{"formula": "ZnTe (zinc telluride)", "xc": "GW (G₀W₀@LDA)", "theoretical E_g [eV]": 1.74, "expt.": "band gap = 2.28 eV (cubic, 300 K, direct)"}
{"formula": "hexagonal TaN (tantalum nitride)", "sg": "P63/mmc", "xc": "LAK", "density of states N(E) averaged over approximately E_F ± 0.2 eV [states/eV per atom]": 0.232, "mean Fermi velocity ⟨v_F⟩ [10⁵ m/s]": 5.258}